{"formula": "ScAlN2", "sg": "P-3m1", "case": "-0.75% (0001) biaxial strain", "xc": "GGA-PBEsol", "lowest zone-centre optic mode frequency (negative when imaginary) [cm⁻¹]": 127.0}
{"formula": "Mg2Zn2Si4P3N5", "sg": "P1", "case": "+1% uniaxial strain along [100]", "xc": "PET-OMat-S (machine-learned potential)", "volume per atom [Å³/atom]": 13.9}